| Crystal | Space group | Functional | Energy above hull (E_hull) [meV atom⁻¹] | Energy of cohesion [eV per atom] | Mass density [g/cm3] | Energy of formation including the spin-orbit interaction [eV per atom] |
|---|---|---|---|---|---|---|
| thallium(I) phosphate (Tl3PO4) | P6_3 | r²SCAN | 0.0 | 4.31 | 7.34 | -1.622 |